Compound; Space group; Method; Color coordinate L*; a*; Yellowness (b*); C*
Sc4Mg5Zr; P4/mmm; r2SCAN meta-GGA; 82; -4; 2; 5
Ga2ZnTi6; C2/m; r2SCAN meta-GGA; 80; -2; 2; 3
Bi2PdRhBa; P21/m; r2SCAN+rVV10; 71; 4; 15; 16
Co2Zr8C; C2/m; r2SCAN meta-GGA; 78; 0.00; 2; 2